Calculated properties

CuCrAs2S6 (C2/c, No. 15); r²SCAN+rVV10; modulus of rigidity: 18 GPa; Young's modulus E: 46 GPa
La2NF (R-3m); r2SCAN; modulus of rigidity: 48 GPa; Young's modulus E: 123 GPa
NiRhAs (P4/nmm, No. 129); r2SCAN; modulus of rigidity: 71 GPa; Young's modulus E: 192 GPa
Ti3P-type Nb3Si (P42/n); r2SCAN; modulus of rigidity: 78 GPa; Young's modulus E: 205 GPa